Computed values

r2SCAN run on hexagonal Lu4Cu3ZnSn4 (P6_3/mmc, No. 194) finished: net magnetic moment μ = 0.00 μB/atom
r2SCAN run on orthorhombic Sc3As2Se (Immm, No. 71) finished: net magnetic moment μ = 0.00 μB/atom
r²SCAN+rVV10 run on monoclinic NaLiPbSnBi6 (P2_1/m, No. 11) finished: net magnetic moment μ = 0.00 μB/atom
r2SCAN run on V3GaB8 (P6/mmm) finished: net magnetic moment μ = 0.00 μB/atom